DFT results

Q: What does r2SCAN meta-GGA give for the rhodium gold boride Rh8AuB5 (C2/m)?
A: The imaginary dielectric function ε2 (interband only) at 0.5 eV is 80, the imaginary dielectric function ε2 (interband only) at 0.75 eV is 42, the imaginary dielectric function ε2 (interband only) at 1 eV is 31, the imaginary dielectric function ε2 (interband only) at 1.25 eV is 26, the imaginary dielectric function ε2 (interband only) at 1.5 eV is 22 and the imaginary dielectric function ε2 (interband only) at 2 eV is 15.

Q: What does r2SCAN meta-GGA give for intermetallic CoAl5 (I4/mcm)?
A: The imaginary dielectric function ε2 (interband only) at 0.5 eV is 19, the imaginary dielectric function ε2 (interband only) at 0.75 eV is 36, the imaginary dielectric function ε2 (interband only) at 1 eV is 37, the imaginary dielectric function ε2 (interband only) at 1.25 eV is 38, the imaginary dielectric function ε2 (interband only) at 1.5 eV is 31 and the imaginary dielectric function ε2 (interband only) at 2 eV is 31.

Task: estimate the r2SCAN meta-GGA result for the magnesium zinc silicide Mg14ZnSi (Amm2).
Answer: imaginary dielectric function ε2 (interband only) at 3 eV 4.0 and imaginary dielectric function ε2 (interband only) at 5 eV 0.77

Q: What does r2SCAN meta-GGA give for fcc yttrium trihydride?
A: The imaginary dielectric function ε2 (interband only) at 0.5 eV is 16, the imaginary dielectric function ε2 (interband only) at 0.75 eV is 8.2, the imaginary dielectric function ε2 (interband only) at 1 eV is 6.5, the imaginary dielectric function ε2 (interband only) at 1.25 eV is 6.4, the imaginary dielectric function ε2 (interband only) at 1.5 eV is 7.0 and the imaginary dielectric function ε2 (interband only) at 2 eV is 13.

Task: estimate the r2SCAN meta-GGA result for the iron nickel silicide FeNi9Si2 (P4/mmm).
Answer: imaginary dielectric function ε2 (interband only) at 3 eV 11 and imaginary dielectric function ε2 (interband only) at 5 eV 6.4

Task: estimate the r2SCAN meta-GGA result for the calcium manganese carbide CaMn2C2 (Fddd).
Answer: imaginary dielectric function ε2 (interband only) at 3 eV 11 and imaginary dielectric function ε2 (interband only) at 5 eV 7.1

Q: What does r2SCAN meta-GGA give for intermetallic Ba2AuIn2 (C2/m)?
A: The imaginary dielectric function ε2 (interband only) at 3 eV is 10 and the imaginary dielectric function ε2 (interband only) at 5 eV is 4.3.

Task: estimate the r2SCAN meta-GGA result for the scandium gallium oxide Sc4Ga2O (P2_1/m).
Answer: imaginary dielectric function ε2 (interband only) at 3 eV 9.6 and imaginary dielectric function ε2 (interband only) at 5 eV 5.9